Computed values

In5P4Sb in Cm, V_P[0] defect (site 1 of 4), 30-atom host supercell by GGA-PBE -> mean radial displacement of the defect's first coordination shell (positive outward) -0.256 Å, maximum host-atom displacement 0.376 Å
In3AsSb2 in P3m1, V_In[0] defect (next to 3 As and 1 Sb), 24-atom host supercell by GGA-PBEsol -> mean radial displacement of the defect's first coordination shell (positive outward) -0.308 Å, maximum host-atom displacement 0.637 Å
MnGa4 in Im-3m, Ga_Mn[0] defect, 30-atom host supercell by GGA-PBE -> mean radial displacement of the defect's first coordination shell (positive outward) 0.071 Å, maximum host-atom displacement 0.074 Å
In2GaAlO6 in P1, Ga_In[0] defect (4-fold site), 30-atom host supercell by GGA-PBEsol -> mean radial displacement of the defect's first coordination shell (positive outward) -0.141 Å, maximum host-atom displacement 0.238 Å
Pb3SnS4 in P4/mmm, neutral S-on-Sn antisite, 32-atom cell by GGA-PBE -> mean radial displacement of the defect's first coordination shell (positive outward) 0.284 Å, maximum host-atom displacement 0.338 Å
Ga3AlO6 in R3, V_Ga[0] defect (site 3 of 3), 40-atom host supercell by GGA-PBE -> mean radial displacement of the defect's first coordination shell (positive outward) 0.161 Å, maximum host-atom displacement 0.227 Å
In3PAs2 in I-4m2, In_P[0] defect, 30-atom simulation cell, -1.5% equibiaxial strain parallel to (001) by GGA-PBEsol -> mean radial displacement of the defect's first coordination shell (positive outward) 0.176 Å, maximum host-atom displacement 0.258 Å
InGa4AlSb6 in P3m1, V_Sb[0] defect (site 1 of 6), 36-atom host supercell by r²SCAN -> mean radial displacement of the defect's first coordination shell (positive outward) -0.067 Å, maximum host-atom displacement 0.833 Å